First-principles data

formula & symmetry & case & functional & remark & surface energy [J/m²] \\
\hline
(100) NiSi surface & Pmmn & 10.4 Å film & SevenNet-0 (machine-learned potential) & doubtful & 1.2 \\
(100) ordered W0.5Mo0.5O2 surface & Cmmm & 13.9 Å film & PBEsol & - & 1.7 \\